Calculated properties

Crystal & Symmetry & Method & Mean first-shell distance ⟨R⟩ for the Br site [Å] \\
\hline
indium tribromide (InBr3) & P21/c & rev-vdW-DF2 & 2.576 \\
Ba3SrO2Br4 & Cm & PBE & 3.624 \\
CsCrBr3 & C2/m & PBEsol & 2.601 \\
CsRbLi4Br6 & C2/m & PBE & 2.712 \\
Cs2HgBr4 & P21 & PBEsol & 2.627 \\